DFT results

We ran revPBE+D3 on BiClCu3O8Se2 francisite and found that its spin magnetic moment μS on the copper atom is 0.58 Bohr magnetons.

We ran revPBE on CuAs2O4 in P42/mbc (remark: it relaxed far from the starting structure) and found that its spin magnetic moment μS on the copper atom is 0.59 Bohr magnetons.

We ran PBE on inverse spinel copper ferrite in Imma, #74 and found that its spin magnetic moment μS on the copper atom is 0.47 Bohr magnetons and its spin magnetic moment μS on the iron atom is 3.48 Bohr magnetons.